Calculated properties

Calculations on the etch step (*N)2SiF2 + HCl(g) → (*N)SiClF2 + *NH (HCl breaking the Si-N back bond; once the site has reacted with 1 HF) on amorphous Si3N4 surface bearing 4.3 fluorine atoms and 4.3 NH groups per square nanometer (Si center, neighbors before reaction F (1.58 Å), F (1.58 Å), N (1.72 Å) and N (1.74 Å), scission of the 1.72 Å bond, 1.16 nm² cell) with r2SCAN+rVV10 (remark: this method missed its lab check on barriers; its edge-sharing tetrahedra may be unusually reactive; one patch of a glass that a learned potential made; one site of one small amorphous model; the surface is metastable, as it has a lower form) yield an intrinsic activation barrier (referenced to the adsorbed reactants) of 1.05 eV, an ETS (relative to separated reactants) of 0.72 eV and an Ea,rev of 1.03 eV.
With GGA-PBEsol, we obtain for tetragonal ZrO2 in P42/nmc with Y at 12.5% and Si at 6.25% of the cation sites and O vacancies at 3.12% of the O sites for charge neutrality (unstressed, disorder represented by a single Zr26Y4Si2O62 quasirandom cell) (remark: not checked against measurements) a shortest pseudocubic lattice parameter of 5.097 Å, a length of the middle pseudocubic axis of 5.131 Å and a pseudocubic long-axis length of 5.132 Å.
With r²SCAN, we obtain for an O atom (bonded to 1 Ga and 3 Zn; 2.75 Å from the defect) at an O vacancy holding one H (charge -1; as H on metal; the missing O was bonded to 1 Ga and 3 Zn; nearest metals Ga at 1.5 Å, Zn at 1.7 Å, Zn at 1.8 Å, Zn at 2.0 Å and Ga at 3.3 Å) in amorphous Ga-Zn oxide (Ga:Zn = 1:1) (remark: not checked against measurements; a learned potential made the glass; metals trap two of the electrons, and in HSE06 such forms are almost never as stable as charge +1; without the cell's charged background, about 0.2 eV higher per unit of positive charge; with the core hole its sign may differ) an initial-state oxygen 1s core-electron binding energy minus its mean value in the film without defects of 0.42 eV and an O 1s binding energy shift without final-state effects, relative to the same atom in the absence of the defect of -0.04 eV.
With r2SCAN+rVV10//rev-vdW-DF2, we obtain for RuO* on Ru(10-11) (remark: the same calculation in rev-vdW-DF2 missed its lab check) a formation energy with Ru(s), H2O(g) and H2(g) as reference states of 0.34 eV.
Calculations on the reaction HfCpCl3 → C5H4Cl3Hf* + H* (by C-H scission; HfCpCl3 = trichloro(cyclopentadienyl)hafnium) on bare Pt(111) (1.07 nm² cell) with optB88-vdW//r2SCAN+rVV10 (remark: r2SCAN+rVV10 missed its lab check on barriers; its electronic state is in doubt) yield a ΔE‡ (from the adsorbed state) of 0.78 eV and an apparent activation energy relative to the separated reactants of -0.74 eV.
Calculations on the gas-phase reaction Hf(MeCp)(OtBu)3 → Hf(MeCp)(OH)(OtBu)2 + Me2C=CH2 with PBE0-D3(BJ) yield a transition-state imaginary wavenumber (magnitude) of 1516 cm^-1, a breaking C-H bond length in the transition state of 1.251 Å, a breaking O-C bond length in the transition state of 2.156 Å and a RTS(O-H) for bond formation of 1.423 Å.
With HSE06 on r2SCAN geometries, we obtain for the (0001) I1 intrinsic stacking fault in indium mononitride (InN) [P6_3mc, no. 186] (2% biaxial tensile strain in the plane) (remark: not checked against measurements) a fault energy per unit area of 66.9 mJ/m².
Calculations on gaseous Mo(C2H4)(CO)5 (name: pentacarbonyl(ethylene)molybdenum) with ωB97M-V//ωB97X-D3(BJ) yield an energy change on structural relaxation of the cation after vertical ionization of -0.31 eV.